Simulation summary

formula	space group	method	N(E) within ~0.2 eV of EF [states/eV per atom]
CN2Nb6	P-31m	DFT (r2SCAN)	0.336
CuLaNiSi2	I-4m2	DFT (r2SCAN)	0.424